DFT results

formula; system; theory; remark; harmonic vibrational frequency [1/cm]
amorphous SiO₂ surface with 4.1 OH groups per nm²; "band of the scissor of CH2 bonded to C and O (mixed with the antisymmetric deformation of CH3 bonded to C; one mode per cell) at the reacting site after the step O-H* + SiMe3(OEt) → O-SiMe2(OEt)* + CH4, A_cell = 1.5 nm²"; PBEsol; "such values missed their lab check in r2SCAN+rVV10; one small patch, and a learned potential made the glass; the product may have lower forms"; 1441